Computed values

schafarzikite-type MnSb$_{2}$O$_{4}$ by r2SCAN+U → bulk modulus 47 GPa
Janus SnSeS in P3m1, no. 156 by r2SCAN+rVV10 → bulk modulus 34 GPa
ZrTi$_{2}$Ge in Cmcm, no. 63 by r²SCAN → bulk modulus 126 GPa
Cs2NaGdCl6 in Fm-3m by r²SCAN → bulk modulus 21 GPa
La$_{2}$Ru$_{3}$Ga$_{9}$ in Cmcm, no. 63 by r²SCAN → bulk modulus 119 GPa
defect chalcopyrite HgIn$_{2}$Te$_{4}$ by r²SCAN → bulk modulus 25 GPa; vs observed: HgIn2Te4 (defect stannite, I-42m): bulk modulus 29.9 GPa (single crystal, ultrasonic pulse superposition)
Pt3In2Sb in Cmcm by r2SCAN+rVV10 → bulk modulus 145 GPa
Al$_{2}$SbP in R3m, no. 160 by r2SCAN+rVV10 → bulk modulus 70 GPa